DFT results

crystalline Nb deposited on a-Al2O3, interfacial oxygen 2 nm⁻² by r2SCAN with HSE06 band edges (remark: a learned potential made the glass; doubtful) => EF − Ev at the interface 4.368 eV
a-Lu0.6Sr0.4O0.79N0.34 on top of GaN by r2SCAN with hybrid band edges (remark: a learned potential made the glass) => VBM of GaN relative to Lu0.6Sr0.4O0.79N0.34 -0.794 eV
largely disordered CaHf deposited on a-Al2O3, interfacial oxygen 4.5 nm⁻² by r2SCAN with HSE06 band edges (remark: a learned potential made the glass; doubtful) => EF − Ev at the interface 5.13 eV
crystalline Ta3AlN4 deposited on a-HfO2, interfacial oxygen 4.5 nm⁻² by r2SCAN with HSE06 band edges (remark: a learned potential made the glass; doubtful) => EF − Ev at the interface 3.565 eV
tetragonal Fe2B(101) contact on yellow TlI(010) by r2SCAN+rVV10 with HSE06 band edges (remark: this method failed a lab check: a barrier's change between two metals on one substrate) => EF − Ev at the interface 1.62 eV
largely disordered Lu3Al on amorphous ZrO2 with 7 O/nm² between them by r2SCAN with HSE06 band edges (remark: a learned potential made the glass; doubtful) => EF − Ev at the interface 4.371 eV
largely disordered Be3Zr deposited on a-HfO2, interfacial oxygen 4.5 nm⁻² by r2SCAN with HSE06 band edges (remark: a learned potential made the glass; doubtful) => EF − Ev at the interface 4.441 eV
PtZr deposited on a-HfO2 by r2SCAN with HSE06 band edges (remark: a learned potential made the glass; doubtful) => EF − Ev at the interface 4.215 eV